Calculated properties

1. SO3 (sulfur(VI) oxide) (#14): GW (G0W0@r2SCAN) calculated widest gap in the density of states around EF 9.200 eV, calculated occupied-unoccupied gap 9.200 eV
2. IrCoPtAl (#99), (110) surface plane, t_film = 5.9 Å: SCAN+rVV10 magnetic moment 0.62 μB per atom
3. Mg2Cd4Hg2AsTe7 (#1), pair in the far arrangement: HSE06 calculated widest gap in the density of states around EF 1.358 eV, calculated occupied-unoccupied gap 0.000 eV
4. Fe3Ge (#221), Co_Ge, substitution level 1/8: PBEsol+DMFT largest persistent d-electron local moment in the paramagnet 1.724 Bohr magnetons, largest equal-time local magnetic moment of any d shell 2.299 Bohr magnetons